Simulation summary

Formula & System & Functional & Remark & ETS relative to the separated reactants [eV] & ΔE, separated reactants → adsorbed products [eV] \\
\hline
Mo(110) (clean surface) & reaction MoCl5 → MoCl4* + Cl* at a full inhibitor layer of butanoic acid (bound by nPrCOOH → C4H7O* + O* + ½ H2; 3.9 per nm²), less one molecule per cell,, 1.54 nm² of surface per supercell & rev-vdW-DF2//r2SCAN+rVV10 & not checked against measurements; other bonds change too & -2.51 & -3.17 \\